Simulation summary

At the r2SCAN+rVV10 level, Rb<sub>2</sub>Tl<sub>3</sub>GaBr<sub>6</sub> (C2/m) shows a mean electron effective mass of 0.50 m_e.
At the r²SCAN level, CsRbZrO<sub>3</sub> (C2/c) shows a mean electron effective mass of 0.47 m_e.
At the r2SCAN+rVV10 level, C<sub>16</sub>H<sub>13</sub>NO<sub>3</sub>S (P-1) shows a mean electron effective mass of 14.00 m_e.
At the r2SCAN+rVV10 level, ordered Rb<sub>1.5</sub>Na<sub>0.5</sub>Te (Ibam) shows a mean electron effective mass of 0.27 m_e.
At the r2SCAN+rVV10 level, Cs<sub>2</sub>NpO<sub>2</sub>S<sub>2</sub> (C2/m) shows a mean electron effective mass of 4.40 m_e.
At the r²SCAN level, Na<sub>4</sub>Ga<sub>3</sub>Ge<sub>3</sub>O<sub>12</sub>Cl sodalite shows a mean electron effective mass of 0.46 m_e.
At the r²SCAN level, Ca2TiO4 (Pnma) shows a mean electron effective mass of 1.20 m_e.
At the r2SCAN+U+rVV10 level, CsAg<sub>2</sub>CrCl<sub>8</sub> (P-1) shows a mean electron effective mass of 15.00 m_e.
According to r2SCAN+U, Co<sub>2</sub>CrTi<sub>3</sub>(PO<sub>4</sub>)<sub>6</sub> (R3) has a mean electron effective mass of 33.00 m_e.
At the r²SCAN level, K<sub>8</sub>ThMo<sub>6</sub>O<sub>24</sub> (P-1) shows a mean electron effective mass of 31.00 m_e.
At the r²SCAN level, K3Na(SO3)2 (P-3m1) shows a mean electron effective mass of 1.80 m_e.
At the r2SCAN+U level, LaFeIrO<sub>6</sub> (P312) shows a mean electron effective mass of 1.10 m_e.
According to r2SCAN+rVV10, NaTlZrCl6 (P-31c) has a mean electron effective mass of 1.80 m_e.
According to r2SCAN+U, SrLa<sub>2</sub>Cr<sub>2</sub>O<sub>7</sub> (I4/mmm) has a mean electron effective mass of 1.10 m_e.
At the r²SCAN level, Ba4Pt3O9 (P1) shows a mean electron effective mass of 5.00 m_e.
At the r2SCAN+rVV10 level, Ba<sub>4</sub>PbSe<sub>5</sub> (I4) shows a mean electron effective mass of 0.46 m_e.
According to r2SCAN+rVV10, CsRb(SH)2 (Pm) has a mean electron effective mass of 0.43 m_e.
At the r2SCAN+rVV10 level, ordered ZrI<sub>1.5</sub>Br<sub>1.5</sub> (P-62m) shows a mean electron effective mass of 1.40 m_e.
At the r2SCAN+rVV10 level, I₂S₂U (C2/m, no. 12) shows a mean electron effective mass of 21.00 m_e.
At the r2SCAN+rVV10 level, Cs<sub>3</sub>I<sub>2</sub>Cl (P-3m1) shows a mean electron effective mass of 0.38 m_e.
According to r²SCAN, La<sub>2</sub>MgTiO<sub>6</sub> (P2<sub>1</sub>/c) has a mean electron effective mass of 3.10 m_e.
At the r²SCAN level, Ba<sub>2</sub>VSe<sub>3</sub>F<sub>2</sub> (Pnma) shows a mean electron effective mass of 6.90 m_e.
At the r2SCAN+U+rVV10 level, NaTlCo<sub>2</sub>Cl<sub>8</sub> (P-1) shows a mean electron effective mass of 38.00 m_e.
At the r2SCAN+rVV10 level, Cs2PdI2Cl2 (Pmm2) shows a mean electron effective mass of 0.96 m_e.